Simulation summary

* TbAs (Fm-3m): r²SCAN (remark: 4f moments left out) magnetic moment per atom 0.00 μB per atom
* ZrTi2 (C2/m): r²SCAN magnetic moment per atom 0.00 μB per atom
* Na2LiMg2In3 (P-4m2): r²SCAN magnetic moment per atom 0.00 μB per atom
* Pt2GaSe2 (P63/mmc): rev-vdW-DF2 magnetic moment per atom 0.00 μB per atom
* Ir3InB (Pm-3m): r²SCAN magnetic moment per atom 0.00 μB per atom
* BePtO3 (R-3c): HSE magnetic moment per atom 0.00 μB per atom
* Mg4ZnSe5 (R3m): r2SCAN+rVV10 magnetic moment per atom 0.00 μB per atom
* yttrium diselenide (P4/nmm): vdW-DF-cx magnetic moment per atom 0.00 μB per atom
* PbSb2 (P4/nmm): r2SCAN+rVV10 magnetic moment per atom 0.00 μB per atom
* Rh3PbBiS2 (R-3m): r²SCAN (remark: the magnetic order is undecided) magnetic moment per atom 0.08 μB per atom
* LiCa4Tl3 (R-3m): r²SCAN magnetic moment per atom 0.00 μB per atom
* Ca2AuIn8 (P4/mmm): r²SCAN magnetic moment per atom 0.00 μB per atom
* PtGe2O6 (P-31m): r²SCAN magnetic moment per atom 0.00 μB per atom
* MgNi4H4 (I4/m): GGA-PBEsol magnetic moment per atom 0.00 μB per atom
* Ti3NbN4 (P3m1): r²SCAN magnetic moment per atom 0.00 μB per atom
* Li5AgTa2Te8 (P-42m): r²SCAN magnetic moment per atom 0.00 μB per atom
* Zr3Nb3O3N7 (Cm): SCAN magnetic moment per atom 0.00 μB per atom
* Ni2Ge (P-62m): r²SCAN magnetic moment per atom 0.00 μB per atom
* Ca3SnSe2S2 (P4/mmm): r2SCAN+rVV10 magnetic moment per atom 0.00 μB per atom
* Mg3TeO6 (Ia-3): r²SCAN magnetic moment per atom 0.00 μB per atom
* HfZr2TiPt4 (Pm): r²SCAN magnetic moment per atom 0.00 μB per atom
* Sb7Te13 (P-3m1): rev-vdW-DF2 magnetic moment per atom 0.00 μB per atom
* Mg2Ge3O8 (C2/m): r²SCAN magnetic moment per atom 0.00 μB per atom
* lithium tantalate (Pnna): r²SCAN magnetic moment per atom 0.00 μB per atom
* MnCd2In4Pb2 (C2/m): r²SCAN magnetic moment per atom 0.00 μB per atom
* K2SrCr2O8 (R-3m): r2SCAN+rVV10 magnetic moment per atom 0.00 μB per atom
* FeCo2Ni (Fm-3m): r²SCAN magnetic moment per atom 1.78 μB per atom
* K2Cd17 (R-3m): GGA-PBEsol magnetic moment per atom 0.00 μB per atom
* Tl2Hg4AlBr3Cl6 (P-1): HSEsol magnetic moment per atom 0.00 μB per atom
* Sc3C2O (P-3m1): r²SCAN magnetic moment per atom 0.00 μB per atom
* LuBiS3 (Pnma): r2SCANh magnetic moment per atom 0.00 μB per atom
* Cu3ScIn2O6 (P63/mcm): r2SCAN+U magnetic moment per atom 0.00 μB per atom